Computed values

Compound & Symmetry & Case & Method & Remark & Result \\
\hline
C54 TiGe2 & Fddd & (100) face, 3.7-Å-thick slab & DFT (PBEsol) & - & work function 4.08 eV \\
Hf3TaSe7Te & P3m1 & - & rVV10 & - & average DOS within approximately ±0.4 eV of the Fermi level 0.290 states/eV per atom \\
TaMoCo6 & P4/mmm & substitutional titanium impurity at the tantalum site, 1 in every 4 substituted & DFT (PBEsol) & - & average DOS within approximately ±0.4 eV of the Fermi level 0.957 states/eV per atom \\
GaVC2 & P63mc & (11-20) face, 4.9-Å-thick slab & DFT-LDA & doubtful: it includes the strain energy of another functional's geometry & surface energy per unit area 2.29 J/m² \\